Calculated properties

PBEsol+SOC gives Zn2NiCo (P4/mmm) a calculated band gap of 0.00 eV.
HSE predicts that alpha-B (under 10 GPa) has a calculated band gap of 1.91 eV. Measurements on B (phase not stated) at ambient pressure find a band gap of 1.55 eV (298 K).
r2SCAN+D3(BJ) predicts that ordered AlP0.5As0.25Sb0.25 (Amm2) has a calculated band gap of 0.77 eV.
LDA (VWN) gives Mg2CdZnO4 (R3m) a calculated band gap of 1.48 eV.
r2SCAN+D3(BJ) predicts that Ba3Mg2Cu2P4 (P-3m1) has a calculated band gap of 0.39 eV.
HSE predicts that ZnBeTe2 (P-4m2) has a calculated band gap of 2.55 eV.
SG4 gives ordered HgSe0.5Te0.5 (R3m) ((11-20) biaxial strain, ε = +4.5%) a calculated band gap of 0.00 eV.
r2SCAN-L predicts that ZrSe (P4/nmm) has a calculated band gap of 0.00 eV.
HSE gives CoFe2 (P-3m1) ((0001) biaxial strain, ε = -3%) a calculated band gap of 0.00 eV.
GGA-PBEsol gives SnRhMnTi (F-43m) (using the TiMnRhGe cell parameters) (remark: doubtful: the gap is so narrow that the bands may be crossed or inverted) a calculated band gap of 0.03 eV.
rev-vdW-DF2 predicts that AlScYN3 (P3m1) has a calculated band gap of 0.33 eV.
DD-PBE0 gives AlHF2 (C2/c) a calculated band gap of 9.96 eV.
HSE gives ZrPbO3 (P2_1/m) (under 12 GPa) a calculated band gap of 3.72 eV.
DD-r2SCANH predicts that AlLuY2S6 (R3) (using the Y2ScAlS6 cell parameters) has a calculated band gap of 3.58 eV.
revPBE0 gives SiSe2 (Ibam) a calculated band gap of 3.69 eV. Experimentally, SiSe2 (phase not stated) has a band gap of 2.4 eV.
HSE06+D3(BJ) gives SnZrHfS6 (R3) (using the HfTiSnS6 cell parameters) a calculated band gap of 1.18 eV.
OFR2 predicts that NiCoRuW (Pmmm) ((001) biaxial strain, ε = +2%) has a calculated band gap of 0.00 eV.
vdW-DF-cx predicts that Sr2CdCl6 (P-31m) (at 1.5 GPa) has a calculated band gap of 3.89 eV.
HSE gives Ge2SiC (P-4m2) (under 3 GPa) a calculated band gap of 0.00 eV.
rev-vdW-DF2 gives AlPdCuZr (F-43m) (using the ZrIrPdAl cell parameters) a calculated band gap of 0.00 eV.
HSE gives Pd2Au3Ni3 (C222) a calculated band gap of 0.00 eV.
HSE gives BiTlAg2I4Br2 (P1) (using the Na2TlBiI4Br2 cell parameters) a calculated band gap of 2.96 eV.
LDA (VWN) predicts that Ga2AlNP2 (I-4m2) (-2.4% biaxial strain in the (001) plane) has a calculated band gap of 0.40 eV.
HSE predicts that Cd2Hg2ZnS5 (R3m) (+1.5% biaxial strain in the (0001) plane, other dimensions held) has a calculated band gap of 1.12 eV.
SCAN+rVV10 predicts that SnSTe (C2/m) ((100) biaxial strain, ε = +0.8%) has a calculated band gap of 0.00 eV.
DSH gives 21R-SiC (+3.6% uniaxial strain parallel to [1-100]) a calculated band gap of 2.72 eV. In the lab, unstrained SiC (21R, R3m) shows a band gap of 2.86 eV (4.2 K, indirect, exciton gap (exciton binding energy not added)).
HISS gives V4Ta2C3 (P3m1) (using the Ta2Nb4C3 cell parameters) a calculated band gap of 0.00 eV.
HSE predicts that wurtzite-derived Mg2SbN3 (-1.6% uniaxial strain parallel to [001]) has a calculated band gap of 2.69 eV.
HSE predicts that GaZnVHf (F222) has a calculated band gap of 0.00 eV.
GGA-PBEsol predicts that NaGaIn2I6 (R-3) has a calculated band gap of 0.65 eV.
MVS gives AgPd3 (Pm-3m) ((001) biaxial strain, ε = -1.5%) a calculated band gap of 0.00 eV.
HSE predicts that Au4Al (C2/m) (on the lattice of Zn4Al) has a calculated band gap of 0.00 eV. In the lab, unstrained Au4Al (cubic) shows a band gap of 0 eV (metallic, no gap).